* first transition state for cleavage of the Ge–Si bond in the SiGe cluster model Ge(SiH3)(OH)2-SiH3 by OH⁻ in aqueous solution, 6 further explicit waters, etchant at 1 mol/L, associative path; at this point: Ge-O forms and 2 H transfers: ωB97M-V/SMD//B3LYP-D4 Wiberg bond order (WBO) of the germanium–silicon bond to the leaving group 0.95, IAO charge on the central Ge atom 0.85 e, IAO-derived partial atomic charge on the Si being displaced 0.43 e, Wiberg bond order of the Ge–O bond being formed 0.09
* the first transition state in the aqueous oxidation of the Ge-Si bond of Ge(OSiH3)2(SiH3)-SiH3 (a cluster model of SiGe under its native oxide) by H2O2, 3 further explicit waters, etchant at 1 mol/L, multistep oxidation; at this point: Si-O forms and 2 H transfers: ωB97M-V/SMD//B3LYP-D4 Wiberg bond order (WBO) of the germanium–silicon bond to the leaving group 0.86, IAO charge on the central Ge atom 0.79 e, IAO-derived partial atomic charge on the Si being displaced 0.57 e
* intermediate in the aqueous cleavage of the Ge-Si bond of Ge(OH)3-SiH3 (a cluster model of SiGe) by F⁻ with NH4⁺, 3 further explicit waters, etchant at 1 mol/L, its parts already together, associative path; at this point: adduct: ωB97M-V/SMD//B3LYP-D4 Wiberg bond order (WBO) of the germanium–silicon bond to the leaving group 0.90, IAO charge on the central Ge atom 1.33 e, IAO-derived partial atomic charge on the Si being displaced 0.40 e, Ge–F Wiberg index for the newly created bond 0.32
* transition state in the aqueous cleavage of the Ge-Si bond of GeH3-SiH3 (a cluster model of SiGe) by HF2⁻ with NH4⁺, 3 further explicit waters, etchant at 1 mol/L, its parts already together, direct path with no adduct; at this point: Ge-F forms, Ge-Si breaks and H transfer: ωB97M-V/SMD//B3LYP-D4 Wiberg bond order (WBO) of the germanium–silicon bond to the leaving group 0.21, IAO charge on the central Ge atom 0.76 e, IAO-derived partial atomic charge on the Si being displaced -0.01 e, Wiberg bond order of the Ge–F bond being formed 0.47
* first transition structure for solution-phase (water) oxidation of the Ge–Si linkage of GeH2(SiH3)–SiH3, a cluster model of SiGe, by H2O2, 6 further explicit waters, etchant at 1 mol/L, multistep oxidation; at this point: Si-O forms: ωB97M-V/SMD//B3LYP-D4 Wiberg bond order (WBO) of the germanium–silicon bond to the leaving group 0.97, IAO charge on the central Ge atom 0.04 e, IAO-derived partial atomic charge on the Si being displaced 0.48 e
* transition state in the aqueous cleavage of the Ge-Si bond of GeH2(OH)-SiH3 (a cluster model of SiGe) by HF2⁻ with NH4⁺, 3 further explicit waters, etchant at 1 mol/L, its parts already together, direct path with no adduct; at this point: Ge-F forms, Ge-Si breaks and H transfer: ωB97M-V/SMD//B3LYP-D4 Wiberg bond order (WBO) of the germanium–silicon bond to the leaving group 0.26, IAO charge on the central Ge atom 1.13 e, IAO-derived partial atomic charge on the Si being displaced -0.07 e, Wiberg bond order of the Ge–F bond being formed 0.50
* the first transition state in the aqueous oxidation of the Ge-Si bond of Ge(SiH3)2(OH)-SiH3 (a cluster model of SiGe) by H2O2 with HCl, 3 further explicit waters, etchant at 1 mol/L, its parts already together, multistep oxidation; at this point: Si-O forms and H transfer: ωB97M-V/SMD//B3LYP-D4 Wiberg bond order (WBO) of the germanium–silicon bond to the leaving group 0.90, IAO charge on the central Ge atom 0.20 e, IAO-derived partial atomic charge on the Si being displaced 0.58 e